First-principles data

Task: estimate the DFT-r2SCAN result for hexagonal TaP (tantalum monophosphide) (space group P6₃/mmc).
Answer: ΔEf -0.92 eV atom⁻¹

Task: estimate the DFT-r2SCAN result for hexagonal CaAg₂Al₃ (space group P6/mmm).
Answer: ΔEf -0.30 eV atom⁻¹

Task: estimate the DFT-r2SCAN result for tetragonal Mg₂SiC₂ (space group I4̄2d).
Answer: ΔEf -0.01 eV atom⁻¹

Task: estimate the DFT-r2SCAN result for hexagonal YSiB (space group P6̄m2).
Answer: ΔEf -0.72 eV atom⁻¹

Q: What does DFT-r2SCAN give for cubic BiRhS (space group P2₁3)?
A: The ΔEf is -0.50 eV atom⁻¹.

Q: What does r2SCAN+rVV10 give for cubic Pb₂PoSe (space group Fd3̄m)?
A: The ΔEf is -0.48 eV atom⁻¹.

Task: estimate the DFT-r2SCAN result for ScZr5Sn2 (space group I4/mmm).
Answer: ΔEf -0.40 eV atom⁻¹

Task: estimate the DFT-r2SCAN result for tetragonal ordered Ge₀.₅Si₀.₅O₂ (space group I4₁md).
Answer: ΔEf -2.32 eV atom⁻¹